Formula & Case & Method & Remark & Bader partial charge on the recoil silicon atom before it is kicked [e] & Average net atomic charge (Bader) per Si atom bonded to it before the recoil is applied [e] \\
\hline
pristine Si(100) in the p(2×2) buckled-dimer reconstruction after an uptake of 10.2 Br atoms nm⁻² & recoil ejection of SiBr3 from the surface, SiBr$_3$ recoiling as a unit along the outward normal, bound to the surface by 1 Si–Si bond, its Si initially 1.15 Å below the uppermost atom, 1.18 nm² supercell at 0 K & r2SCAN meta-GGA & Bader's method divides the host's own bonds unreliably & 1.81 & 0.18 \\